First-principles data

InGaZnO4 (space group P2/m), Al on Ga's site next to interstitial H, Ga and Zn ordered in rows, charge +1, C1 but nearly Cs symmetry, atom: the defect's Al, with 5 O and 1 H as neighbours | DFT (r2SCAN) | largest eigenvalue of the on-site force-constant matrix (all other atoms held fixed) 27.5 eV/Å² | intermediate principal value of the onsite force-constant tensor Φii (all other atoms clamped) 24.2 eV/Å² | minimum principal value of the onsite force-constant tensor Φii (all other atoms clamped) 12.2 eV/Å²